Computed values

cadmium fluoride (CdF<sub>2</sub>), freestanding sheet, under an in-plane biaxial strain of +1% by GGA-PBE → mean nearest-neighbour (NN) spacing 2.287 Å, distance between the outermost atomic planes 1.942 Å, shortest Cd–X distance (X in the first shell) 2.287 Å, maximum distance from Cd to its first-shell neighbors 2.287 Å